Task: estimate the MACE-MPA-0 (machine-learned potential) result for orthorhombic NbAl$_2$LaO$_7$ in #63.
Answer: volume 12.3 A^3/atom